Simulation summary

AgAu3Al2 (Amm2) / DFT (r2SCAN) (remark: doubtful: the cell and its end members may not have kept one structure) / mixing energy relative to Au2Al and Ag2Al in the I4/mmm structure: -22.31 meV/atom